Calculated properties

DFT-PBEsol gives NiBe (Pm-3m) (+0.8% (001) biaxial strain) a density of states within about 0.2 eV of the Fermi level of 0.463 states/eV per atom, a mean Fermi velocity of 4.709 10⁵ m/s, an energy relative to the unstrained cell of 0.302 meV/atom and a mean in-plane stress, positive in tension of 1.435 GPa.
vdW-DF-cx predicts that ReWTaP<sub>3</sub> (Cm) has a density of states within about 0.2 eV of the Fermi level of 0.398 states/eV per atom.